Calculated properties

compound  space group  functional  remark  result  observed
SmIrGe  Pnma  DFT-PBE  -  volume per atom 19.7 Å^3/atom  -
K<sub>2</sub>SiF<sub>6</sub>  P-3m1  DFT-r2SCAN  -  theoretical density 3.06 g cm⁻³; energy above the lowest-energy combination of other phases -71 meV/atom; cohesive energy (E<sub>coh</sub>) 4.71 eV/atom  K2SiF6 (cubic, Fm-3m): density = 2.66 g/cm³
SrRh<sub>6</sub>As<sub>4</sub>  I4/mmm  DFT-r2SCAN  -  calculated band gap 0.00 eV  -
CsAlS<sub>2</sub>  C2/c  r2SCAN+rVV10  -  theoretical density 3.09 g cm⁻³; cohesive energy (E<sub>coh</sub>) 4.23 eV/atom  -
Zr<sub>3</sub>Te<sub>4</sub>S  R-3m  r2SCAN+rVV10  -  calculated band gap 0.00 eV  -
PaOF3  Cmmm  DFT-HSE06  -  calculated smallest valence-to-conduction band separation at the same k-point 5.40 eV  -
LuSeBr  Pmmn  r2SCAN+rVV10  -  volume per atom 29.0 Å^3/atom  -
CeNb<sub>3</sub>O<sub>9</sub>  Pmmm  DFT-r2SCAN  the magnetic order is undecided  net spin moment 0.00 μ_B/atom  -
BNO4  P3121  DFT-HSE06  -  calculated band gap 7.97 eV  -
Lu<sub>3</sub>RhPd<sub>2</sub>Sn<sub>3</sub>  P-62m  DFT-r2SCAN  -  theoretical density 10.79 g cm⁻³; cohesive energy (E<sub>coh</sub>) 4.99 eV/atom; DOS at the Fermi level 0.35 per eV per atom  -
Cs<sub>2</sub>PtSb<sub>2</sub>  Cmcm  HSEsol  -  theoretical density 5.84 g cm⁻³  -
HgZn<sub>2</sub>F<sub>6</sub>  C2/m  DFT-HSE06  -  calculated band gap 4.04 eV  -